Computed values

* tetragonal MnNiZn4Cd2 (space group P4/mmm): vdW-DF-cx average DOS within approximately ±0.2 eV of the Fermi level 0.394 states/eV per atom, DOS spin polarization near E_F -13.54 %, maximum local spin moment 3.173 μB
* tetragonal Co4Ag3 (space group I4/mmm): v2-sregTM average DOS within approximately ±0.2 eV of the Fermi level 0.650 states/eV per atom, DOS spin polarization near E_F -61.75 %, maximum local spin moment 1.758 μB
* monoclinic Mo2WIr3AlGe2 (space group Pm): optPBE-vdW average DOS within approximately ±0.2 eV of the Fermi level 1.006 states/eV per atom
* D022 niobium trialuminide: LDA average DOS within approximately ±0.2 eV of the Fermi level 0.160 states/eV per atom, mean magnitude of the group velocity on the Fermi surface 2.956 10⁵ m/s
* hexagonal Ti4GaC2Se (space group P-6m2): r2SCAN average DOS within approximately ±0.2 eV of the Fermi level 0.259 states/eV per atom
* cubic LiMn3C (space group Pm-3m): AM05 average DOS within approximately ±0.2 eV of the Fermi level 0.774 states/eV per atom, DOS spin polarization near E_F 3.53 %, maximum local spin moment 1.790 μB
* Ni3N (space group P6322): LDA average DOS within approximately ±0.2 eV of the Fermi level 0.600 states/eV per atom
* rhombohedral Zr2Ti2CN3 (space group R3m), uniaxial ε_[0001] = +2.4%, ε_⊥ = 0: revTPSS average DOS within approximately ±0.2 eV of the Fermi level 0.354 states/eV per atom
* tetragonal Ni5Co2Sn (space group I4/mmm): LDA average DOS within approximately ±0.2 eV of the Fermi level 1.077 states/eV per atom, DOS spin polarization near E_F -51.82 %, maximum local spin moment 1.579 μB
* CaCu2Al (space group R-3m): LDA average DOS within approximately ±0.2 eV of the Fermi level 0.446 states/eV per atom, mean magnitude of the group velocity on the Fermi surface 7.286 10⁵ m/s, Hill shear modulus 35.95 GPa, polycrystalline Young's modulus (Hill) 90.97 GPa, elastic stiffness c11 173.2 GPa, elastic stiffness c12 57.18 GPa
* sudovikovite (platinum(IV) selenide), shear strain of +1.12% between the [1-100] and [11-20] directions: PBEsol average DOS within approximately ±0.2 eV of the Fermi level 0.233 states/eV per atom, mean magnitude of the group velocity on the Fermi surface 3.712 10⁵ m/s
* tetragonal Mn4CoPtNi4 (space group P4/m), (001) in-plane biaxial strain of +3%: rev-vdW-DF2+SOC (remark: not the ground state) average DOS within approximately ±0.2 eV of the Fermi level 1.029 states/eV per atom, maximum local spin moment 3.122 μB, maximum absolute m_orb over all atomic sites 0.060 μB